{"formula": "NaOH·4H2O", "sg": "P212121", "xc": "r2SCAN+rVV10", "∂E_g/∂p [meV/GPa]": 193, "calculated band gap volume deformation potential [eV]": -3.23, "calculated a_V (lowest direct gap) [eV]": -3.14, "bulk modulus (K) [GPa]": 16.7}
{"formula": "Ca3SnH2", "sg": "Cmcm", "xc": "r²SCAN", "∂E_g/∂p [meV/GPa]": -11.6, "calculated band gap volume deformation potential [eV]": 0.44, "calculated a_V (lowest direct gap) [eV]": 0.44, "bulk modulus (K) [GPa]": 37.6}